First-principles data

Ba5Ta4O15 (P-3m1), +3% biaxial strain in the (0001) plane
functional: DFT-r2SCAN
a-axis length: 5.974 Å
unit-cell edge length c: 11.61 Å
volumetric mass density: 7.640 g/cc
mean nearest-neighbor separation: 2.109 Å
shortest center-to-vertex distance in the Ba coordination polyhedron: 2.705 Å
distance from Ba to its farthest first-shell neighbor: 3.031 Å
measured: unstrained Ba5Ta4O15 (Ba5Ta4O15 type, P-3m1): a = 5.79, c = 11.75 Å